optB88-vdW run on TaPd6Bi (P4/mmm), V_Ta (q = 0), 32-atom supercell finished: electronic density of states near the Fermi level (within about 0.4 eV) = 0.451 states/eV per atom
DFT (r2SCAN) run on Mg2Ir5B2Ge (P4/mbm), P_B, 1/8 substitution finished: electronic density of states near the Fermi level (within about 0.4 eV) = 0.202 states/eV per atom
DFT-PBEsol run on Hf2TaSe6, Ta_Hf (q = 0) in a sheet, 36-atom supercell finished: electronic density of states near the Fermi level (within about 0.4 eV) = 0.344 states/eV per atom
HSE06+D3(BJ) run on MoVS3Se (Cm) finished: electronic density of states near the Fermi level (within about 0.4 eV) = 0.333 states/eV per atom
DFT-PBEsol run on CuGa5 (I4/mcm), Co_Cu, 1/4 substitution finished: electronic density of states near the Fermi level (within about 0.4 eV) = 0.259 states/eV per atom
DFT (LDA) run on VPd14Al (P4/mmm) finished: electronic density of states near the Fermi level (within about 0.4 eV) = 1.141 states/eV per atom
TM run on In3GaP2Sb2 (Pm), Al_In (site 1 of 3), 1/12 substitution finished: electronic density of states near the Fermi level (within about 0.4 eV) = 0.102 states/eV per atom
N12 run on WOBr2I2 (C2/m) finished: electronic density of states near the Fermi level (within about 0.4 eV) = 0.288 states/eV per atom
BEEF-vdW run on V2CrCo (P4/mmm) finished: electronic density of states near the Fermi level (within about 0.4 eV) = 0.985 states/eV per atom, spin polarization near the Fermi level = 26.81 %, largest on-site spin moment = 0.943 μB
DFT (LDA) run on CuSbTe (P2_13), S_Te, 1/8 substitution finished: electronic density of states near the Fermi level (within about 0.4 eV) = 0.495 states/eV per atom
MS0 run on V6Ge2P (P31m) finished: electronic density of states near the Fermi level (within about 0.4 eV) = 0.839 states/eV per atom
BEEF-vdW run on Mg4Bi3 (I-43d) finished: electronic density of states near the Fermi level (within about 0.4 eV) = 0.520 states/eV per atom
MVS run on Ru2Cl5I (Amm2) finished: electronic density of states near the Fermi level (within about 0.4 eV) = 0.724 states/eV per atom
DFT-PBEsol run on Tl5In3C6 (Pm) finished: electronic density of states near the Fermi level (within about 0.4 eV) = 0.174 states/eV per atom
DFT (LDA) run on AgIn3Sn2S8 (R3m) finished: electronic density of states near the Fermi level (within about 0.4 eV) = 0.109 states/eV per atom
DFT (r2SCAN) run on Mo2Ru2CN (Pm), neutral Ru vacancy (next to 1 C and 2 N), 36-atom cell finished: electronic density of states near the Fermi level (within about 0.4 eV) = 0.590 states/eV per atom
DFT (LDA) run on Zr4MnRh3 (P4/mmm) finished: electronic density of states near the Fermi level (within about 0.4 eV) = 0.808 states/eV per atom
EV93 run on Ba2Ir3O8 (C2/m) (remark: doubtful: the average over energy may be far from the value at the Fermi level itself, and can even change the other way) finished: electronic density of states near the Fermi level (within about 0.4 eV) = 0.462 states/eV per atom
SCAN run on Ti3Ir2Pd (P4/mmm), Pd_Ir (q = 0), 24-atom supercell finished: electronic density of states near the Fermi level (within about 0.4 eV) = 0.957 states/eV per atom
DFT (r2SCAN) run on Ba2Ir2SnSi (P4mm), V_Ba (q = 0) (next to 4 Ir and 4 Sn), 24-atom supercell finished: electronic density of states near the Fermi level (within about 0.4 eV) = 0.511 states/eV per atom
r2SCAN-L run on Sc3CoGa3Ge2 (P31m) finished: electronic density of states near the Fermi level (within about 0.4 eV) = 0.363 states/eV per atom
DFT-PBEsol run on CrIr3 (Pmmn) finished: electronic density of states near the Fermi level (within about 0.4 eV) = 0.857 states/eV per atom
hybrid DFT (HSE06) run on ThCr2Si2-type SrCo2Si2 (I4/mmm), neutral Co vacancy, 25-atom cell finished: electronic density of states near the Fermi level (within about 0.4 eV) = 0.246 states/eV per atom
mBEEF run on BaCuBi (P-6m2), Cd_Cu, 1/8 substitution finished: electronic density of states near the Fermi level (within about 0.4 eV) = 0.342 states/eV per atom
DFT-PBEsol run on Nb8Ir (Fmmm), neutral Nb-on-Ir antisite, 36-atom cell finished: electronic density of states near the Fermi level (within about 0.4 eV) = 0.972 states/eV per atom
WC run on Sr2TaRuO6 (Fm-3m), Nb substituting for Ta, 1 in 4 finished: electronic density of states near the Fermi level (within about 0.4 eV) = 0.370 states/eV per atom, spin polarization near the Fermi level = -34.49 %, total magnetic moment per cell = 3.522 μB, largest on-site spin moment = 0.662 μB
DFT (r2SCAN) run on Ti5Se4 (I4/m), Mg_Ti (12-fold site), 1/15 substitution finished: electronic density of states near the Fermi level (within about 0.4 eV) = 0.695 states/eV per atom
DFT (r2SCAN) run on Nb2RhAu2 (Immm) finished: electronic density of states near the Fermi level (within about 0.4 eV) = 0.691 states/eV per atom
rMS-RPBEl run on Zr6RuTeSe (P-6) finished: electronic density of states near the Fermi level (within about 0.4 eV) = 0.775 states/eV per atom, ΔE_mix vs. P-62m Zr6RuTe2 and P-62m Zr6RuSe2 = -0.618 meV per atom
hybrid DFT (HSE06) run on MgCdTe2 (C2/m), Mg_Cd (q = 0), 48-atom supercell (remark: doubtful: the average over energy may be far from the value at the Fermi level itself, and can even change the other way) finished: electronic density of states near the Fermi level (within about 0.4 eV) = 0.171 states/eV per atom
DFT (r2SCAN) run on Sr3Fe2SnO9 (P-3m1) finished: electronic density of states near the Fermi level (within about 0.4 eV) = 0.087 states/eV per atom, spin polarization near the Fermi level = 79.52 %, VRH shear modulus G = 96.86 GPa, polycrystalline Young's modulus (Hill) = 243.8 GPa, c11 = 301.7 GPa, c12 = 104.9 GPa
DFT-PBEsol run on A15 Nb3Te, Mg_Nb, 1/24 substitution finished: electronic density of states near the Fermi level (within about 0.4 eV) = 0.563 states/eV per atom